DFT results

| crystal | space group | method | formation energy per atom [eV atom⁻¹] |
|---|---|---|---|
| Ti-Ag-Co-Al compound TiAgCoAl | Pmmm, no. 47 | PET-OMat-S (machine-learned potential) | -0.1 |
| K2TaNbO6 | Fm-3m | LDA | -3.0 |